Calculated properties

- tetragonal AgGaSe2(101)/tetragonal CdSiAs2(101), coincidence cell 2: r²SCAN+rVV10 with HSE06 band edges (remark: this method missed its lab check) valence band step from the substrate to the film -0.81 eV, conduction band step from the substrate to the film -0.88 eV
- a-ZrO2 with a crystalline Ir3Ta metal gate, interfacial oxygen 4.5 nm⁻²: r²SCAN with HSE06 band edges (remark: a learned potential made the glass; doubtful) p-type barrier height 2.885 eV
- F-43m AlP(110) on I-42d CuGaS2(110): r²SCAN+rVV10 with HSE06 band edges valence band step from the substrate to the film -0.11 eV
- cubic GaP(110)/tetragonal CuInS2(110): r²SCAN+rVV10 with HSE06 band edges (remark: this method missed its lab check) conduction band step from the substrate to the film 1.07 eV
- tetragonal HfO2(100) with a TaN(10-11) (P-62m) overlayer: r²SCAN+rVV10 with HSE06 band edges (remark: this method failed a lab check: a barrier's change between two metals on one substrate) n-type barrier height 1.95 eV, p-type barrier height 4.35 eV
- Ni(001)/MnP-structured PtSi(111): r²SCAN+rVV10 (remark: this method failed its lab check) work of interfacial separation per unit area 3.69 J m-2, min(W_sep, 2γ_metal) 3.69 J m-2, contact angle 75 °
- Ag(111)/TiO2(101) (anatase type): r²SCAN+rVV10 equilibrium interface separation d_eq 2.26 Å
- a-ZrO2/SiGe stack: r²SCAN with hybrid band edges, after melting in r²SCAN (remark: this method failed its lab check) conduction band step from the semiconductor to the insulator 1.351 eV, valence band step from the insulator to the semiconductor 3.216 eV
- single-layer WSSe (S side down) in contact with Os(0001): r²SCAN+rVV10 ideal work of separation (unrelaxed) 1.518 J m-2, interfacial separation d_int 2.327 Å, work function Φ of the contact 5.358 eV, E_vac(with sheet) − E_vac(without sheet) -1.439 eV
- film of ScGa on SiGe(110): r²SCAN with HSE06 band edges (remark: this method failed its lab check) n-type barrier height 0.52 eV, p-type barrier height 0.51 eV
- trigonal AlPO4(10-10) covered by M'-GdTaO4(001): r²SCAN+rVV10 interface separation energy 0.97 J m-2, shortest distance across the interface 1.71 Å, interface dipole potential 2.43 eV
- orthorhombic Mo2C(010) covered by orthorhombic NiGe(001): r²SCAN+rVV10 interface separation energy 3.33 J m-2, shortest distance across the interface 1.96 Å, work function of the film minus that of the substrate 0.09 eV
- monolayer HfS2 stacked on monolayer WTeS: HSE06 with r²SCAN's spin-orbit shift calculated band gap E_g of the bottom layer 1.649 eV, calculated band gap E_g of the top layer 2.007 eV
- Fm-3m LaSb(100) on Fm-3m HfB12(100): r²SCAN+rVV10 interface separation energy 1.56 J m-2, shortest distance across the interface 2.21 Å, work function of the film minus that of the substrate -0.82 eV
- rhombohedral InSe(0001)/orthorhombic Rb2S5(001): r²SCAN+rVV10 with HSE06 band edges valence band step from the substrate to the film -0.30 eV, conduction band step from the substrate to the film -1.93 eV
- eulytite-type Bi4Ge3O12(100) covered by trigonal BaSb2O6(10-12): r²SCAN+rVV10 interface separation energy 1.34 J m-2, shortest distance across the interface 1.76 Å, interface dipole potential 0.06 eV